Calculated properties

With HSE06 on r2SCAN geometries, we obtain for an O atom (bonded to 1 In and 2 Ga; 2.61 Å from the defect) at an O vacancy (charge 0; the missing O was bonded to 1 In and 1 Ga; nearest metals Ga at 1.6 Å, In at 1.7 Å, Ga at 2.8 Å, Zn at 3.0 Å and Ga at 3.7 Å) in non-crystalline In–Ga–Zn oxide with [In]:[Ga]:[Zn] = 1:4:1 (remark: such values missed their lab check; a learned potential made the glass) a nuclear quadrupole coupling constant C_Q of ¹⁷O of 6.18 MHz.
Calculations on CH₃C(CH₃)NCCH₂(ads) → CH₃C(CH₂)NCCH₂(ads) + H(ads) on Si-terminated NiSi₂(111) with harmonic transition-state theory on rev-vdW-DF2 (remark: this method missed its lab check on barriers) yield a decadic logarithm of the forward rate coefficient in s⁻¹ at 200 °C of 5.0, a decadic logarithm of the forward rate coefficient in s⁻¹ at 300 °C of 6.2, a decadic logarithm of the forward rate coefficient in s⁻¹ at 400 °C of 7.1 and a lg(k_rev/s⁻¹) at 300 °C, site-normalised, unit coverages of 7.0.
Calculations on a Si atom (bonded to 3 O at 1.62 to 1.64 Å and 1 Si at 2.49 Å; 1.5 Å from the defect's centre; 4.9 Å into the amorphous SiO2 from the interface) at an O vacancy (charge 0; 4.4 Å into the amorphous SiO2 from the interface) in a stack of model 2 of an amorphous SiO₂ film on amorphous InGaZnO₄ with HSE06 ΔSCF (remark: atoms' shifts narrowly missed their lab check; one small model of the interface; the frozen core made Si's shifts 12% too large in test molecules) yield a Si 2p binding energy shift relative to the average inside the defect-free amorphous SiO₂ of -0.67 eV.
With r2SCAN ΔSCF on r2SCAN+rVV10 geometries, we obtain for a C atom (in C2H2; bonded to H and C, and to 3 Mo of the surface; one of 2 alike) of reacted C2H4 (split into C2H2 (on Mo) and 2 × H (on Mo)) on clean Mo(110) (θ = 0.89 nm⁻²) (remark: not checked against measurements; other products may be lower) a chemical shift of the carbon 1s binding energy relative to C with 2 H and one C as neighbours in C₂H₄ vapour after adding the work function of the surface without adsorbate of -2.57 eV, an initial-state contribution to the C 1s core-level shift relative to C bonded to 2 H and C in gas-phase C₂H₄ (work function of the adsorbate-free surface added) of 1.48 eV and a core-hole relaxation part of the work-function-corrected ΔEB(C 1s) w.r.t. C attached to 2 H and C in gas-phase C₂H₄ (adsorbate-free surface's φ added) of -4.05 eV.